DFT results

Crystal  Symmetry  Functional  Result
Pt9Sn2Ge  P4/mmm  r2SCAN meta-GGA  interband contribution to ε2 at 0.5 eV 12; interband contribution to ε2 at 0.75 eV 14; interband contribution to ε2 at 1 eV 18; interband contribution to ε2 at 1.25 eV 21; interband contribution to ε2 at 1.5 eV 25; interband contribution to ε2 at 2 eV 39
tetragonal Ca2Pt7AlSi3  I-4m2, no. 119  r2SCAN meta-GGA  magnitude of CQ(Al) 0.550 MHz; highest ν_NQR(Al) 0.165 MHz
tetragonal SrAg4Sn2  P4_2/mnm, no. 136  r2SCAN meta-GGA  calculated VBM–CBM gap 0.00 eV
rhombohedral TaNb2Mn9  R-3m, no. 166  r2SCAN meta-GGA  mean Ta Bader volume 18.0 Å³; mean Nb Bader volume 16.0 Å³; mean Mn Bader volume 13.5 Å³
monoclinic KSb2  C2/m, no. 12  r2SCAN+rVV10  n(K 3p) per atom summed over filled states 6.0; centre of gravity of the occupied K 3p states with respect to the top of the valence band -15.06 eV; n(Sb 5s) per atom summed over filled states 1.8; centre of gravity of the occupied Sb 5s states with respect to the top of the valence band -9.17 eV; n(Sb 5p) per atom summed over filled states 3.5; centre of gravity of the occupied Sb 5p states with respect to the top of the valence band -2.59 eV
monoclinic RbUOS2  P2_1/m, no. 11  r2SCAN+rVV10  mean Rb Bader volume 27.7 Å³; mean U Bader volume 18.5 Å³; mean O Bader volume 18.9 Å³; mean S Bader volume 33.3 Å³
cubic KLi3Mn4F12  Im-3, no. 204  r2SCAN+U  mean K Bader volume 16.5 Å³; mean Li Bader volume 3.5 Å³; mean Mn Bader volume 9.8 Å³; mean F Bader volume 14.6 Å³
monoclinic Pt3Cu4Au2  C2/m, no. 12  r2SCAN meta-GGA  Drude plasma frequency 4.97 eV; r.m.s. Fermi speed 6.34 ×10⁵ m/s; bulk resistivity × electron mean free path 13.6 ×10⁻¹⁶ Ω m²; ωp,min 4.53 eV; highest plasma frequency ωp in any direction 5.49 eV; ρ0λ along the best axis 12.0 ×10⁻¹⁶ Ω m²